Crystal, Case, Theory, Remark, Result
HCOOH/a-InGaZnO4 with 6.9 surface OH groups per nm², "undissociated, 0.86 molecules/nm²", r2SCAN+rVV10, "one small patch, and a learned potential made the glass; the surface is metastable, as it has a lower form", surface distortion energy 0.42 eV; deformation energy of the adsorbate 0.53 eV; interaction energy between the deformed adsorbate and the deformed surface -2.19 eV; nonlocal dispersion contribution to the adsorption energy -0.26 eV; ZPE change on adsorption -0.02 eV; highest harmonic vibrational frequency of the adsorbate 3014 cm⁻¹
tetragonal (P42/nmc) HfO2, "clamped to the polar phase's (101) plane at +1% biaxial strain, in its own lowest orientation", PBEsol, the same calculation in r2SCAN+rVV10 missed its lab check; functionals disagree widely, "direction-averaged clamped-strain static permittivity 85.4; static relative permittivity perpendicular to the film plane, strain held fixed, 4-fold axis inclined about 45° to the normal 66.4; smallest principal static relative permittivity, strain-clamped 17.7; ε2^S (static, ε1^S ≤ ε2^S ≤ ε3^S, principal values) 112.4; ε_max^S (static, largest principal value) 126.2"